Calculated properties

The reaction O-H* + HfCl4 → O-HfCl3* + HCl at a full inhibitor layer of 1,3-dimethylimidazol-2-ylidene (bound by IMe + H* → C5H9N2*; 0.7 per nm²) on amorphous SiO2 with 4.1 OH per nm² (1.45 nm² cell) was studied in ωB97M-V//r2SCAN+rVV10 (remark: not checked against measurements; one patch of a glass that a learned potential made; the slab has a lower form), where its energy of the transition state with respect to the separated reactants equals -1.61 eV, its energy barrier with respect to the adsorbed state equals 0.91 eV, its ETS(inhibited) − ETS(uninhibited), each at its best site equals -0.90 eV, its energy of the adsorbed products relative to the separated reactants equals -2.04 eV and its reaction energy to the fully separated products, referenced to the separated reactants equals -1.68 eV.